Calculated properties

Crystal	Space group	System	Method	Remark	Result
Li₂AgAsSe₄	I-42m	-	WC	doubtful: it includes the strain energy of another functional's geometry	formation energy -0.5 eV per atom
ScInTe₃	Cmc2₁	two-dimensional crystal, 2 layers	r2SCAN+rVV10	-	hole mass (harmonic mean over directions) 0.238 m_e
ordered AlP₀.₂Sb₀.₈	R3m	-	HSE06	-	volume 27 Å³ per atom
ScMoNi6	Pmm2	-	r2SCAN+rVV10	-	density of states within about 0.4 eV of the Fermi level 0.803 states/eV per atom